First-principles data

Within harmonic transition-state theory on rev-vdW-DF2, the reaction Ru(Cp)* + H* → Ru* + CpH* on Ru(0001) (remark: this method missed its lab check on barriers; the saddle is only one stage's, and another may be higher; DFT didn't follow the whole path) is found to have a log10 of the forward rate constant in s⁻¹ (200 °C, per site at unit coverages) of -6.1, a log10 of the forward rate constant in s⁻¹ (300 °C, per site at unit coverages) of -3.0, a log10 of the forward rate constant in s⁻¹ (400 °C, per site at unit coverages) of -0.9 and a log10 of the backward rate constant in s⁻¹ (300 °C, per site at unit coverages) of 4.3.
the surface reaction MoO$_2$Cl$_2$(ads) + Si(ads) → MoO$_2$Cl(ads) + SiCl(ads) on Mo(321) was studied in harmonic transition-state theory on rev-vdW-DF2 (remark: this method missed its lab check on barriers), where its log10 of the forward rate constant in s⁻¹ (200 °C, per site at unit coverages) equals 1.2, its log10 of the forward rate constant in s⁻¹ (300 °C, per site at unit coverages) equals 3.3, its log10 of the forward rate constant in s⁻¹ (400 °C, per site at unit coverages) equals 4.8 and its log10 of the backward rate constant in s⁻¹ (300 °C, per site at unit coverages) equals 8.8.